| Crystal | Symmetry | System | Functional | Remark | Result |
|---|---|---|---|---|---|
| the gas-phase ligand exchange PtF6 + TiCl4 → PtClF5 + TiCl3F | - | - | transition-state theory with Eckart tunneling on ωB97M-V//ωB97X-D3(BJ) | not checked against measurements; in ωB97M-V at 300 °C it's limited by collisions, so only an upper bound; overstated, as the saddle lies below the reactants; the pair may be trapped as a complex; strong spin-orbit coupling is left out | log10(k∞/cm³ molecule⁻¹ s⁻¹) at 100 °C -9.7; log10(k∞/cm³ molecule⁻¹ s⁻¹) at 200 °C -9.6; log10(k∞/cm³ molecule⁻¹ s⁻¹) at 300 °C -9.6; log10(k∞/cm³ molecule⁻¹ s⁻¹) at 400 °C -9.6 |
| Re | P63/mmc | Zr migration by the vacancy mechanism, on Re's site, paired with a vacancy of Re | r²SCAN | this method missed its lab check on differences between solutes | Q with thermal equilibrium vacancies 4.29 eV; activation energy of diffusion at a fixed vacancy concentration 1.03 eV |
| fluorinated (1̄11) surface of monoclinic ZrO₂ with 18.0 F atoms per nm² | - | reaction Zr* + 4 F* + 2 NH3(g) → Zr vacancy + ZrF4(NH3)2(g) at a top Zr atom (originally bonded to 6 F; already out on the surface, 6.4 Å from its lattice site), reconstructed surface, 1.33 nm² cell | HSE06-D3(BJ)//r²SCAN+rVV10 | not checked against measurements; the last uptake includes an O atom's return to its site; the surface has many rebuilt forms, and lower ones may exist; the surface is metastable, as it has a lower form | total reaction energy per atom removed 0.67 eV |
| initially bare Ru(0001), then modified (added O: 4.0 per nm²) | - | recoil ejection of Ru from the surface, kick along the outward normal to the Ru atom, which has 9 Ru-Ru and 1 Ru-O bonds to the surface and lies 1.13 Å below the highest atom, 0.76 nm² cell at 0 K, one trajectory after a recoil of 9.804 eV | r²SCAN molecular dynamics | - | rise in potential energy 13.74 fs into the simulation 1.38 eV; rise in potential energy 25.51 fs into the simulation 2.28 eV; rise in potential energy 40.89 fs into the simulation 3.79 eV; rise in potential energy 58.16 fs into the simulation 5.27 eV; rise in potential energy 76.16 fs into the simulation 6.47 eV; rise in potential energy 97.16 fs into the simulation 7.34 eV |
| •Ga≡N3 defect near the HfO₂/GaN(0001) interface | - | 0.7 Å into the GaN from interface 1, the Ga face, (0001), of GaN against HfO2, total charge 0, reaction: Ga-H + H2O → Ga-OH + H2 | HSE06 + transition-state theory with a kT/h prefactor | one path at one site in one model; not checked against measurements | log₁₀ of the forward reaction rate (s⁻¹) including zero-point energy at 125 °C -2.6; log₁₀ of the forward reaction rate (s⁻¹) including zero-point energy at 400 °C 4.0; log10 of the reverse-reaction rate per second with zero-point vibrational energy correction, 125 °C -3.5; log10 of the reverse-reaction rate per second with zero-point vibrational energy correction, 400 °C 3.4 |
| YAl3N4 | Cm | Cd on Y's site, an ordered alloy | DD-RSH-CAM | this method missed its lab check on levels | ZPL (e⁻ capture at q = 0) 2.83 eV; Franck–Condon relaxation energy on electron trapping by the 0 charge state 0.64 eV; average phonon energy for electron capture in charge state 0 68 meV; S (Huang–Rhys, lower bound) for e⁻ capture at q = 0 9.4; classical activation energy for non-radiative electron capture by a centre of charge 0 1.86 eV; luminescence band maximum for radiative capture of an electron by the defect with charge 0 2.19 eV |
| Al(CH3CH(CH2)CH3)3 adsorbed on Al/Ni-terminated NiAl(110) precovered with 2.4 Me-amd per nm² | - | 1.64 nm² cell, Me-amd: N,N'-dimethylacetamidinate | rev-vdW-DF2 | this method missed its lab check on clean surfaces; it may split as it lands | binding energy to the surface (negative if bound) -0.76 eV |
| heterostructure of SiO₂ on 4H-SiC with (112̄0) substrate orientation | - | O atom (bonded to 2 Si at 1.63 to 1.64 Å with an angle of 129°; 2.7 Å from the defect's centre; 0.5 Å into the amorphous SiO2 from the interface) at N on C's site with added H (charge 0; 2.1 Å into the 4H-SiC from the interface) in a stack | HSE06 ΔSCF | atoms' shifts narrowly missed their lab check; one small model of the interface | O 1s BE shift vs. the same atom without the defect 0.23 eV |
| amorphous Ga-Zn oxide (Ga:Zn = 1:5) | - | O atom (bonded to 3 Zn; 3.39 Å from the defect) at interstitial H (charge +1; as a hydroxyl; nearest metals Zn at 2.3 Å, Zn at 2.3 Å, Zn at 2.4 Å, Zn at 2.6 Å and Zn at 2.9 Å) | HSE06 on r²SCAN geometries | such values missed their lab check; a learned potential made the glass | C_Q(¹⁷O) 3.11 MHz |
| gas-phase silylation reaction VOCl₃ + SiH₂Cl₂ → VO(SiHCl₂)Cl₂ + HCl | - | - | transition-state theory with Eckart tunneling on CCSD(T)//ωB97X-D3(BJ) | not checked against measurements; its basis overbinds saddles with such heavy atoms, so the barrier is probably too low | log10(k∞/cm³ molecule⁻¹ s⁻¹) at 100 °C -36.6; log10(k∞/cm³ molecule⁻¹ s⁻¹) at 200 °C -31.9; log10(k∞/cm³ molecule⁻¹ s⁻¹) at 300 °C -28.8; log10(k∞/cm³ molecule⁻¹ s⁻¹) at 400 °C -26.6 |
| monoclinic HfO2 | P21/c | Ba on Hf's site next to a vacancy of O, on the O site with 3 Hf neighbours at a mean 2.08 Å, net spin 0 μB at charge 0 and 1 μB at charge -1 | r²SCAN | the host also self-traps holes; such energies were too low in their lab check | vertical emission energy for radiative capture of a hole by the defect in charge state -1 2.67 eV |
| hydroxylated monoclinic ZrO2(-111), with 4.5 bridging OH per nm² | - | reaction O-H* + MgCp2 → O-Mg(C5H5)* + CpH (first ligand exchange), 1.33 nm² cell | r²SCAN+rVV10 | - | Hirshfeld net atomic charge of the reacting magnesium in the activated complex 0.42 e |
| bixbyite Y₂O₃ | - | point defect N_O, total magnetization (μB): 1 for q = +4, 2 for q = +3, metastable minimum for q = +3 | r²SCAN + one-dimensional multiphonon theory with HSE06 coupling | it has rearranged away from the named sites; one charge is never the lowest (negative U); a lower electronic state was found; from an extrapolated curve; other routes probably dominate; such values missed their lab check badly, and real capture can be far faster | direct MPE electron capture cross section at 300 K (initial charge +4) 8.1e-19 cm² |
| wurtzite GaN with Be on 8.33% of the cation sites and Hf on 8.33% of the cation sites | - | stress-free, one quasi-random Ga40Be4Hf4N48 cell | HSE | not checked against measurements | unit-cell parameter a 3.194 Å; lattice parameter c 5.149 Å |
| gaseous In2(C8H18As)2(Et)4 in the saturated vapor over solid In2(C8H18As)2(Et)4 (C8H18As has SMILES CC(C)(C)[As-]C(C)(C)C) | - | molecular crystal, space group P2/c, 2 formula units per primitive cell | rev-vdW-DF2 | this method missed its lab check on differences between like compounds; melting and decomposition are ignored; this method overstates metal-organics' vapor pressures, on average over tenfold; this functional's sublimation energies depend on the pseudopotentials | mole fraction at the temperature giving a vapor pressure of 1 Torr 0.92 |
| InGaZnO₄ | - | lattice O atom given an initial recoil energy, Ga/Zn-ordered layered cell with b shortest and c longest, coordinated by 2 Ga and 2 Zn, 182-atom cell, 0 K, kick direction [1 -0.3 -0.75], 42° off the closest bond direction, missing the O atom 2.6 Å downrange by 0.3 Å | r²SCAN molecular dynamics | this method missed its lab check in oxides; may be off, as a trajectory didn't conserve energy well; may depend on the k-points and the cell's size; from the kinematics of one head-on collision with a free atom | minimum incident H ion energy to transfer the threshold displacement energy (any surviving defect) 106 eV; minimum incident He ion energy to transfer the threshold displacement energy (any surviving defect) 37.0 eV; minimum incident B ion energy to transfer the threshold displacement energy (any surviving defect) 24.6 eV; minimum incident F ion energy to transfer the threshold displacement energy (any surviving defect) 23.9 eV; minimum incident Ar ion energy to transfer the threshold displacement energy (any surviving defect) 29.0 eV; minimum incident As ion energy to transfer the threshold displacement energy (any surviving defect) 40.9 eV |